Simulation summary

Cu<sub>2</sub>GaO<sub>4</sub>Sc (P-3m1), biaxially strained by -1.5% in the (0001) plane | DFT-PBE | lattice constant a: 3.087 Å | lattice constant c: 11.58 Å | density: 5.313 g/cm³ | mean distance to the nearest neighbour: 1.905 Å | shortest distance from Ga to its first shell of neighbours: 2.041 Å | longest distance from Ga to its first shell of neighbours: 2.041 Å
Y2Se2HI (Pmm2) | PBE+D3(BJ) | lattice constant a: 3.775 Å | lattice constant b: 3.887 Å | lattice constant c: 9.525 Å | density: 5.508 g/cm³ | mean distance to the nearest neighbour: 2.546 Å
Mo3ReS6Se2 (P3m1), biaxially strained by +3% in the (0001) plane | PBE+D3(BJ) | lattice constant a: 3.255 Å | lattice constant c: 24.06 Å | density: 6.200 g/cm³ | mean distance to the nearest neighbour: 2.433 Å | shortest distance from S to its first shell of neighbours: 2.374 Å | longest distance from S to its first shell of neighbours: 2.424 Å
CGe<sub>2</sub>Si<sub>2</sub>Sn (I-4m2), biaxially strained by +0.8% in the (001) plane | DFT-PBEsol | lattice constant a: 3.710 Å | lattice constant c: 16.58 Å | density: 4.833 g/cm³ | mean distance to the nearest neighbour: 2.249 Å | shortest distance from C to its first shell of neighbours: 2.073 Å | longest distance from C to its first shell of neighbours: 2.073 Å